Computed values

[SevenNet-l3i5 (machine-learned potential)] ordered AlGaS2.5Se0.5 [C2], (001) in-plane biaxial strain of +0.75%: average volume per atom = 18.9 Å³/atom
[r²SCAN+D3(BJ)] ordered Sc2S0.5Se0.5Te2 [Cm]: average volume per atom = 27.5 Å³/atom
[HISS] Sc3GaO [C2/c]: average volume per atom = 17.7 Å³/atom
[DFT (r2SCAN)] ScTa2In4 [I4/mmm]: average volume per atom = 21.1 Å³/atom